Calculated properties

r2SCAN+rVV10 run on LiScAl2 (Fm-3m) finished: total magnetic moment per atom = 0.00 μ_B/atom